DFT results

Calculations on a (010)-oriented surface of HCdOF (space group Pmn2_1) (11.0 Å thick) with DFT (LDA) yield a theoretical smallest direct gap of 1.925 eV.
Calculations on Mo2W2ReS9Te (space group Cm) with HSE06+D3(BJ) yield a largest spin moment on one atom of 0.682 μB and an energy of mixing from Mo4ReS9Te and W4ReS9Te in the Cm structure of 1.014 meV/atom.
With DFT-r2SCAN, we obtain for a V(As)^0 center in In3AlAs2Sb2 (space group Fmm2) (supercell size: 32 atoms, reference: pure elements) a formation energy of 2.90 eV.
Calculations on a (010)-oriented surface of ordered Mg0.5Zn0.5Te (space group Pna2_1) (8.9 Å thick) with DFT-HSE06 yield a mean distance to the nearest neighbour of 2.646 Å, a distance between the film's outermost nuclei of 7.205 Å and a shortest distance between two atoms of 2.575 Å.
With SevenNet-l3i5 (machine-learned potential), we obtain for a (11-20)-oriented surface of NaNiO6I (space group P312) (9.9 Å thick) a surface energy of 0.78 J/m2.
Calculations on a (110)-oriented surface of TiTaNbRh (space group P4mm) (9.0 Å thick) with DFT-r2SCAN yield a work function of 4.27 eV.
Calculations on an Al(Co) center in Fe6CoGe (space group P4/mmm) (site fraction 1/4) with MACE-MPA-0 (machine-learned potential) yield a substitution energy of -0.95 eV.
With DFT-r2SCAN, we obtain for a thin (110)-oriented layer of VFe2Pt3 (thickness ≈ 8 Å, indexed as {110} in the underlying tetragonal cell) (remark: doubtful) a work function of 4.86 eV.
Calculations on TeO2 (space group Ima2) with rev-vdW-DF2 yield a theoretical widest gap near the Fermi level of 2.633 eV and a theoretical gap between filled and empty levels of 2.633 eV. In the lab, TeO2 (α, P41212) shows an optical gap of 3.75 eV.
With DFT-r2SCAN, we obtain for a He(i)^0 center in NaO (space group P6_3/mmc) (supercell size: 32 atoms, chemical potential limit: O-rich) a formation energy of 0.69 eV.
With DFT-r2SCAN, we obtain for an Al(B) center in YB6 (space group Pm-3m) (site fraction 1/24) a density of states within about 0.4 eV of the Fermi level of 0.132 states/eV per atom.
Calculations on Y2CuAl3 (space group P3m1) with DFT-PBEsol yield a density of states within about 0.2 eV of the Fermi level of 0.488 states/eV per atom, a shear modulus (Hill average) of 54.66 GPa, a Young's modulus (Hill average) of 133.3 GPa, an elastic constant C11 of 161.1 GPa, an elastic constant C12 of 55.92 GPa and an elastic constant C13 of 50.23 GPa.
With DFT-PBEsol, we obtain for a C(N) center (site 1 of 6) in Ga2B5N6P (space group R3m) (x_C = 16.7%) a density of states within about 0.4 eV of the Fermi level of 0.116 states/eV per atom.
Calculations on MgTl2SiSe4 (space group I-42m) with DFT-PBEsol yield a hole mass (harmonic mean over directions) of 0.506 m_e, a shear modulus (Hill average) of 13.06 GPa, a Young's modulus (Hill average) of 34.40 GPa, an elastic constant C11 of 47.58 GPa and an elastic constant C12 of 19.42 GPa.
With DFT-PBEsol, we obtain for a (11-20)-oriented surface of Pb2TaRuO6 (space group R-3) (8.5 Å thick) a net magnetic moment of 0.10 μB/atom.
With DFT-r2SCAN, we obtain for a V(Mn)^0 center (6-fold site) in Mn2RhSe4 (space group P1) (supercell of 35 atoms) a density of states within about 0.4 eV of the Fermi level of 0.367 states/eV per atom, a spin polarisation near the Fermi level of -34.89 %, a net spin moment of the cell of 1.43 μB and a largest spin moment on one atom of 4.329 μB.